Calculated properties

We ran PET-MAD-S 1.6+D3(BJ) (machine-learned potential) on CsRbAuI in F-43m and found that its G_VRH is 7.57 GPa, its aggregate Young's modulus Y (VRH) is 19.45 GPa, its elastic stiffness constant C11 is 28.04 GPa, its elastic stiffness constant C12 is 8.66 GPa, its elastic stiffness constant C44 is 6.41 GPa and its Poisson's ratio νH in the Hill approximation is 0.285. When WRu in Cmmm (with the lattice vectors of TaRu) is calculated with r2SCAN meta-GGA, the resistivity ρ at 300 K is 21.5 μΩ cm. We ran r2SCAN meta-GGA on B3N2As in I-4m2 (P = 5 GPa) and found that its unit-cell parameter a is 2.827 Å, its c lattice constant is 12.08 Å, its theoretical density is 4.658 g/cm³, its nearest-neighbor distance averaged over all atoms is 1.696 Å, its smallest first-neighbour distance of boron is 1.646 Å and its largest B–ligand distance in the first coordination shell is 1.647 Å. We ran GGA-PBEsol on La2Rh4NiPdB2 in I4/mmm and found that its E_form is -0.65 eV/atom. We ran GGA-PBEsol on Co4CuAgAl2 in Cmmm (remark: doubtful: it relaxed to a cell whose proportions differ from the given one's by over 8%) and found that its incompressibility is 169 GPa. When Ba2CuAuO4 in P4/mmm is calculated with HISS, the calculated bandgap energy is 0.00 eV. We ran HSE06 hybrid DFT on HfSc2Au in P4/mmm and found that its E_form is -0.38 eV/atom. We ran HSE06 hybrid DFT on MgScSe2 in R-3m and found that its lowest optical phonon frequency at Γ (imaginary shown as negative) is 131.8 1/cm. When fct CoPt (-1% strain applied along the [001] axis) is calculated with PBEsol+DMFT, the calculated bandgap energy is 0.00 eV. In the lab, unstrained CoPt (phase not stated) shows a band gap of 0 eV (metallic, no gap). When S in Cmme is calculated with HSE06+D3, the theoretical density is 2.044 g/cm³, the nearest-neighbor distance averaged over all atoms is 1.860 Å, the unit-cell parameter a is 3.849 Å, the b is 10.10 Å, the c lattice constant is 5.357 Å and the average distance from the S site to its first coordination shell is 1.860 Å. As measured, S (S8 molecular solid, Fddd) has a density of 2.07 g/cm³ (298 K). We ran PET-MAD-S 1.6 (machine-learned potential) on NaAgTe in F-43m and found that its G_VRH is 11.71 GPa, its aggregate Young's modulus Y (VRH) is 31.44 GPa, its elastic stiffness constant C11 is 45.46 GPa, its elastic stiffness constant C12 is 27.35 GPa, its elastic stiffness constant C44 is 13.90 GPa and its Poisson's ratio νH in the Hill approximation is 0.343. We ran AM05 on FeCoPt2 in P4/mmm and found that its net spin moment is 1.37 μB/atom. We ran MACE-MPA-0 (machine-learned potential) on Cu2YGaS4 in I-4 and found that its E_form is -0.87 eV/atom. We ran r2SCAN+rVV10 on Sr2CoZnO2Se2 in P3m1 (remark: not the ground state) and found that its CBM effective mass is 2.02 m₀. When Pt2AlGaGe2 in P-4m2 is calculated with AM05 (remark: doubtful), the mean density of states in a window of roughly ±0.4 eV centred on EF is 0.348 states/eV per atom. We ran HSE06 hybrid DFT on Ta5NbC4 in P4/m (P = 6 GPa) and found that its mean density of states in a window of roughly ±0.2 eV centred on EF is 0.312 states/eV per atom. We ran r2SCAN+SOC on Ag2CdSiTe4 in I-42m and found that its E_form is -0.21 eV/atom. We ran vdW-DF2 on ZrTiGe in P4/nmm and found that its mean density of states in a window of roughly ±0.4 eV centred on EF is 0.912 states/eV per atom. When Lu3InS6 in R3 (on the lattice of Y3InS6) is calculated with GGA-PBEsol, the low-frequency dielectric constant is 20.1. When ScRhGaAl4 in P4/mmm is calculated with PET-MAD-S 1.6 (machine-learned potential), the elastic stiffness constant C44 is 68.00 GPa, the Poisson's ratio νH in the Hill approximation is 0.216, the longitudinal sound speed in the polycrystalline material is 6.269 km/s, the polycrystalline transverse sound velocity is 3.771 km/s and the Debye characteristic temperature from elastic data is 485.9 K. We ran PET-OMat-S (machine-learned potential) on SrCu2SiS3Se in P1 ((001)-plane biaxial strain: +1.6%) and found that its total energy per atom referenced to zero strain is 3.948 meV per atom and its average in-plane stress (σxx + σyy)/2 (tensile > 0) is 1.775 GPa. We ran HSE06 hybrid DFT on AuZn5 in P-62m ((0001) plane strained biaxially by -1.5%, remaining dimensions unchanged) (remark: without LO-TO splitting) and found that its highest-frequency Γ mode without LO–TO splitting is 209 1/cm. We ran DFT-LDA on BaSeS in Cmcm and found that its lowest optical phonon frequency at Γ (imaginary shown as negative) is -36.35 1/cm. When Ga2Te5 in I4/m is calculated with GGA-PBEsol, the E_form is -0.21 eV/atom.